Compound; Symmetry; Method; Remark; Result
Ru₂YLaSi₂; #99; r2SCAN+SOC; -; DOS within ~0.2 eV of EF 0.672 states/eV per atom
CdYAuGa; F-43m; M11-L; doubtful; "DOS within ~0.2 eV of EF 0.339 states/eV per atom; mean Fermi velocity ⟨vF⟩ 6.636 10⁵ m/s"